Simulation summary

PET-OMat-S (machine-learned potential) run on Si8C3Ge5 (Cm) finished: compression modulus = 90 GPa